DFT results

Q: What does PBEsol give for AuBaGaNi (R3m)?
A: The elastic Debye temperature is 152.0 K.